Calculated properties

Compound & Case & Method & Remark & Result \\
\hline
Sc(N(CH3)2)3 adsorbed on Sc/Si-terminated ScSi(010) (axes c < a < b) & - & detailed balance with unit sticking on optB88-vdW//rev-vdW-DF2 & the same calculation in rev-vdW-DF2 missed its lab check on binding energies; the program warned about an electronic state & log10 of the desorption rate constant in s⁻¹ (200 °C) -22.8; log10 of the desorption rate constant in s⁻¹ (300 °C) -15.4; log10 of the desorption rate constant in s⁻¹ (400 °C) -10.3 \\
HF adsorbed on Al-terminated γ-TiAl(110) & - & r2SCAN+rVV10//rev-vdW-DF2 & the same calculation in rev-vdW-DF2 missed its lab check; some starts fell apart, so it may be short-lived; the slab's lower magnetic state isn't used & adsorption energy (negative if bound) -0.28 eV \\
reaction Mo(N(CH3)2)4(g) + 3 BH3(g) → Mo(s) + 3 BH2N(CH3)2(g) + HN(CH3)2(g) + H2(g) & - & r2SCAN+rVV10//rev-vdW-DF2 & this method missed its lab check, putting depositions too far uphill & electronic reaction energy -6.68 eV; reaction free energy with each gas at 1 bar (200 °C) -6.98 eV; reaction free energy with each gas at 1 bar (300 °C) -7.09 eV; reaction free energy with each gas at 1 bar (400 °C) -7.19 eV \\
bare α-Al$_{2}$O$_{3}$ (0001) substrate & surface Al atom (bonded to 3 O, and to F of the adsorbate; 0.3 Å above the adsorbate-free surface's top heavy atom) beside intact adsorbed WF6, adsorbed at an areal density of 0.73/nm² & r2SCAN+rVV10 & partly dissociated, with a bond stretched by over 18%; at best metastable, as a reacted form is lower; a bond of the surface opens & shortest bond length Al-O 1.72 Å; longest bond length Al-O 1.73 Å; bond length Al-F (to the adsorbate) 1.80 Å \\
c-In$_{2}$O$_{3}$ & O self-interstitial (O$_\text{i}$), charge +1, spin 1/2, about C1 symmetry, nucleus: O with 1 O at 1.32 Å and 2 In at 2.20 to 2.27 Å, 1.32 Å from the atom with the most spin & HSE & - & isotropic ¹⁷O hyperfine coupling a -35.2 MHz; axial ¹⁷O hyperfine coupling b (A∥ = a + 2b) -70.7 MHz; quadrupole coupling eQVzz/h of ¹⁷O -14.4 MHz; field-gradient asymmetry η 0.84; net spin on the atom (in its Voronoi cell) 0.393 electrons; net s spin on the atom (in its PAW sphere) 0.007 electrons \\
4H-SiC & Co incorporated on the Si sublattice (Co$_\text{Si}$), 4H polytype, charge 0, spin 1/2, on the hexagonal site of Si, about Cs symmetry, nucleus: C with 3 Si at 1.85 Å and 1 Co at 1.96 Å, 1.96 Å from the atom with the most spin & HSE & may be spin-contaminated & principal ¹³C hyperfine value (smallest in size) 22.7 MHz; principal ¹³C hyperfine value (middle in size) 22.9 MHz; principal ¹³C hyperfine value (largest in size) 55.2 MHz; core-polarization part of the isotropic ¹³C hyperfine coupling -5.72 MHz \\
gas-phase reaction e + ZrO(OH) → OH⁺ + ZrO + 2e & - & r2SCAN-D4//ωB97X-D3(BJ) & not checked against measurements; a ground state's spin is unsure & thermochemical threshold energy at 0 K 18.16 eV \\
amorphous ternary oxide containing gallium and zinc in a mole ratio of 1 to 5 & Zn atom (bonded to 4 O; 2.11 Å from the defect) at an O vacancy (charge +2; the missing O was bonded to 4 Zn; nearest metals Zn at 2.1 Å, Zn at 2.3 Å, Zn at 2.3 Å, Zn at 2.4 Å and Zn at 2.9 Å) & LAK on r2SCAN geometries & such values missed their lab check; a learned potential made the glass & quadrupole coupling C_Q of ⁶⁷Zn 42.3 MHz \\